Computed values

Q: What does PBE+D3(BJ) give for Al₂SeS (space group R3m, No. 160)?
A: The lowest optical phonon at the zone centre (negative if imaginary) is 73.44 cm⁻¹ and the mean electronic relative permittivity is 6.412.

Q: What does PET-OMAD-S (machine-learned potential) give for Ti₃TaSi₄ (space group Pmmm, No. 47)?
A: The shear modulus (Hill average) is 51.65 GPa, the Young's modulus (Hill average) is 138.2 GPa, the Poisson's ratio (Hill average) is 0.338, the longitudinal speed of sound in a polycrystal is 5.818 km/s, the transverse speed of sound in a polycrystal is 2.880 km/s and the elastic Debye temperature is 394.1 K.

In experiments on unstrained CrTe (NiAs type, P63/mmc), the ordered moment is 2.45 μB (for Cr).
Q: What does HSE06 hybrid DFT give for NiAs-type chromium monotelluride (+1% uniaxial strain along [11-20])?
A: The largest spin moment on one atom is 3.924 μB.

Task: estimate the r2SCAN meta-GGA result for HfZrO₄ (space group I4̄m2, No. 119) (+1.5% biaxial strain in the (001) plane).
Answer: mean electron effective mass 0.65 electron masses

Q: What does Stillinger-Weber (force field) give for Cd2Hg2Se3Te (space group Pm) (+2.25% shear strain between [100] and [001])?
A: The energy relative to the unstrained cell is 0.961 meV/atom and the shear stress is 0.462 GPa.

Task: estimate the HSE06+D3(BJ) result for MgSr₂B₂Se₆ (space group C2/m, No. 12).
Answer: calculated band gap 1.8 eV

Task: estimate the PBE+D3(BJ) result for aluminum selenide (space group P3̄m1, No. 164) (+2.4% uniaxial strain along [1-100], other dimensions held).
Answer: mean distance to the nearest neighbour 2.511 Å, shortest distance from Se to its first shell of neighbours 2.453 Å and longest distance from Se to its first shell of neighbours 2.810 Å

Task: estimate the PBE+D3(BJ) result for NbTaSSe₃ (space group P3m1, No. 156) (+1.5% biaxial strain in the (0001) plane).
Answer: strain normal to the (0001) plane -0.688 %

Task: estimate the DFT (PBEsol) result for TiZrSr₂O₆ (space group Pmm2, No. 25).
Answer: calculated band gap 2.5 eV

Q: What does HSE06@PBE give for Al₂InP₃ (space group Pmm2, No. 25) (+1% uniaxial strain along [010])?
A: The calculated band gap is 2.2 eV.

Task: estimate the DFT (PBEsol) result for GaZn₂CuSe₄ (space group R3m, No. 160) (-1% biaxial strain in the (0001) plane).
Answer: density of states within about 0.2 eV of the Fermi level 0.206 states/eV per atom, energy relative to the unstrained cell 1.745 meV/atom and mean in-plane stress, positive in tension -1.244 GPa

As measured, YAlO3 (perovskite, Pnma) has a formation enthalpy of -1813.4 kJ/mol (298 K).
Task: estimate the DFT (PBE) result for yttrium orthoaluminate (space group R3̄, No. 148).
Answer: formation energy -3.2 eV per atom

Q: What does PET-MAD-S 1.6 (machine-learned potential) give for LiInO (space group P4/mmm, No. 123)?
A: The volume is 13 Å³ per atom.

Q: What does DFT-LDA give for Cr₂Y₂O₃S₃ (space group P4̄m2, No. 115) (on the lattice of Y2Ti2O3S3)?
A: The density of states within about 0.2 eV of the Fermi level is 0.349 states/eV per atom, the spin polarisation near the Fermi level is 92.01 % and the largest spin moment on one atom is 2.893 μB.

Q: What does r2SCAN meta-GGA give for NbWP₂Br₂ (space group P6̄m2, No. 187)?
A: The density of states within about 0.2 eV of the Fermi level is 0.689 states/eV per atom.

When PbSe (Fm-3m) is measured, the formation enthalpy is -25.1 kcal/mol (298 K, hot-zone calorimetry).
Task: estimate the PET-OMat-S (machine-learned potential) result for lead selenide (space group P6₃/mmc, No. 194) (remark: doubtful: it includes the strain energy of another functional's geometry).
Answer: formation energy -0.5 eV per atom